DFT results

GGA-PBEsol predicts that ordered TaMo0.75W0.25N (I4mm, tetragonal) has a calculated VBM–CBM gap of 0.00 eV.